DFT results

Compound, Case, Theory, Remark, Isotropic static electronic polarizability [Å3]
gaseous Ca(O2CH), name: (formato)calcium, ωB97M-V without VV10//ωB97X-D3(BJ), not checked against measurements, 20.0
gaseous OsOCl2, name: dichlorooxoosmium, ωB97M-V without VV10//ωB97X-D3(BJ), not checked against measurements, 10.5
gaseous MoCp2Me2, name: bis(cyclopentadienyl)dimethylmolybdenum, ωB97M-V without VV10//ωB97X-D3(BJ), not checked against measurements, 24.6
gaseous ZnMe(SiCl3), name: methyl(trichlorosilyl)zinc, ωB97M-V without VV10//ωB97X-D3(BJ), not checked against measurements, 16.0
gaseous CuF2, name: copper difluoride, ωB97M-V without VV10//ωB97X-D3(BJ), not checked against measurements, 3.23
gaseous TiCl(NMe2)2, name: chlorobis(dimethylamido)titanium, ωB97M-V without VV10//ωB97X-D3(BJ), not checked against measurements, 18.6
gaseous SiPhF3, name: trifluoro(phenyl)silane, ωB97M-V without VV10//ωB97X-D3(BJ), not checked against measurements, 13.3
gaseous RuO2I2, name: diiododioxoruthenium, ωB97M-V without VV10//ωB97X-D3(BJ), not checked against measurements, 16.6
gaseous RuI(CO)4, name: tetracarbonyliodoruthenium, ωB97M-V without VV10//ωB97X-D3(BJ), not checked against measurements, 20.0
gaseous RhCp(C2H4)2, name: (cyclopentadienyl)bis(ethylene)rhodium, ωB97M-V without VV10//ωB97X-D3(BJ), not checked against measurements, 20.2
gaseous VF5, name: vanadium pentafluoride, ωB97M-V without VV10//ωB97X-D3(BJ), not checked against measurements, 6.05
gaseous GaCl2(OCH2CF3), "name: dichloro(2,2,2-trifluoroethoxo)gallium", ωB97M-V without VV10//ωB97X-D3(BJ), not checked against measurements, 12.4